DFT results

Crystal; Symmetry; System; Functional; Result
ordered GaP₀.₆₂₅As₀.₃₇₅; Pm; +1.5% biaxial strain in the (100) plane; PET-OMat-S (machine-learned potential); volume 22.4 Å³ per atom
zincblende InN; -; -; DFT (LDA); energy relative to the wurtzite structure 10.88 meV/atom